Compound	System	Theory	Remark	out-of-plane component of the cation–anion relative polar displacement for cation layer 1 [Å]	out-of-plane component of the cation–anion relative polar displacement for cation layer 2 [Å]	out-of-plane component of the cation–anion relative polar displacement for cation layer 3 [Å]	out-of-plane component of the cation–anion relative polar displacement for cation layer 4 [Å]	out-of-plane component of the cation–anion relative polar displacement for cation layer 5 [Å]	out-of-plane component of the cation–anion relative polar displacement for cation layer 6 [Å]
tetragonal (P4mm) BaTiO₃(001) sandwiched between short-circuited Pt(001) electrodes	17 cation planes, BaO-ended, fcc Pt electrodes strained onto the film, abrupt monodomain, outermost top-interface cations all exchanged for La, P oriented away from the top interface, counting starts at the interface the polarization points away from	r²SCAN+rVV10	not checked against measurements	0.04	0.14	0.18	0.14	0.15	0.15